| Formula | Symmetry | Case | Method | Remark | Result |
|---|---|---|---|---|---|
| Cd5MgTe6 | R3, no. 146 | neutral cadmium vacancy (V_{Cd}) (site 3 of 3), 24 atoms/cell | DFT (LDA) | doubtful: the moment doesn't fit the electron count, so bands are partly filled on this k-mesh | net spin moment of the cell 1.407 μB; largest spin moment on one atom 0.293 μB |
| Zn2MgS3 | I-4m2, no. 119 | (100) face, 5.8 Å slab | DFT-PBEsol | - | ionization potential 5.97 eV |
| Sn2Pt9Sc | P4/mmm, no. 123 | germanium replacing tin (Ge_{Sn}), on 1 of 4 sublattice sites | DFT (r2SCAN) | - | lattice constant a 3.994 Å; lattice constant c 12.03 Å; mean distance from the doped site to its 12 nearest neighbours 2.817 Å; change in volume per atom -0.726 % |
| WZr3HfC5 | R3m, no. 160 | niobium replacing hafnium (Nb_{Hf}), on 1 of 4 sublattice sites | DFT (r2SCAN) | doubtful: the cells may differ in a second way, such as a distortion that only some of them made, so their differences needn't come from the stated change | substitution energy 0.79 eV |